Simulation summary

1. 4H-SiC in P63mc, Cl on C's site next to N on C's site, 4H polytype, charge -1, spin 1/2, on the hexagonal site of C and the hexagonal site of C, about C1 symmetry, nucleus: C with 4 Si at 1.83 to 1.89 Å, 1.83 Å from the atom with the most spin: HSE06 (remark: rough, as it's sensitive to the k-mesh) isotropic ¹³C hyperfine coupling a 28.9 MHz, axial ¹³C hyperfine coupling b (A∥ = a + 2b) 2.08 MHz
2. diamond (carbon), chromium on a lattice site, charge 0, spin 1, about Td symmetry, nucleus: C with 4 C at 1.54 Å, 3.56 Å from the atom with the most spin, mean of 6 alike: DD-PBE0 on HSE06 geometries isotropic ¹³C hyperfine coupling a 0.14 MHz, axial ¹³C hyperfine coupling b (A∥ = a + 2b) 0.48 MHz, net spin on the atom (in its Voronoi cell) 0.000 electrons